Computed values

Formula	Symmetry	System	Method	Remark	²⁷Al Fermi contact coupling A_iso [MHz]	Axial part b of the aluminum-27 hyperfine interaction (A∥ = A_iso + 2b) [MHz]
wurtzite AlN	P63mc	Ag on Al's site, charge 0, spin 1, about C1 symmetry, nucleus: Al with 4 N at 1.87 to 1.89 Å, 1.87 Å from the atom with the most spin, the lower in axial coupling's size of 2 such	r²SCAN on HSE06 geometries	the isotropic part lacks core polarization	-9.09	0.24
corundum (aluminium oxide)	-	Ge–Ge complex (Ge_Al–Ge_Al), charge +1, spin 1/2, about C3 symmetry, nucleus: Al with 6 O at 1.83 to 2.01 Å, 3.7 Å from the atom with the most spin, mean of 3 alike	DD-PBE0 on HSE06 geometries	this charge is never the stable one; the isotropic part lacks core polarization	5.26	0.62